Calculated properties

compound; method; root-mean-square Fermi velocity [10⁵ m/s]; plasma frequency along a [eV]; plasma frequency along b [eV]; plasma frequency along c [eV]
Heusler Co2VSi; DFT-r2SCAN; 2.78; 3.48; 3.48; 3.48